Ag2In2STe3 (C2), at 1.5 GPa by LDA (remark: without LO-TO splitting) -> highest Γ-point phonon frequency 302 1/cm
CaHfPt₂Sn (#119) by HISS (remark: without LO-TO splitting) -> highest Γ-point phonon frequency 190 1/cm
Pb₂P₂Te₅ (#164) by rVV10 (remark: without LO-TO splitting) -> highest Γ-point phonon frequency 227 1/cm
SrFeRhP₂ (#119) by MACE-MPA-0 (machine-learned potential) (remark: without LO-TO splitting) -> highest Γ-point phonon frequency 319 1/cm
KNa₂Sb (#225) by PBEsol (remark: without LO-TO splitting) -> highest Γ-point phonon frequency 146 1/cm
TaNb (Fd-3m) by r2SCAN (remark: without LO-TO splitting) -> highest Γ-point phonon frequency 202 1/cm
YNaSSe (#35), lattice fixed to that of YAgSSe by MACE-MPA-0 (machine-learned potential) (remark: without LO-TO splitting) -> highest Γ-point phonon frequency 387 1/cm
pyrochlore Lu₂V₂O₇, at 6 GPa by r2SCAN (remark: without LO-TO splitting) -> highest Γ-point phonon frequency 755 1/cm